Calculated properties

Formula & Space group & Theory & Remark & top zone-centre optical mode [cm-1] \\
\hline
MoSeTe & R3m, #160 & PBE+D3(BJ) & without LO-TO splitting & 318 \\
Pd5Ge2 & R-3m, #166 & MACE-MPA-0 (machine-learned potential) & without LO-TO splitting & 214 \\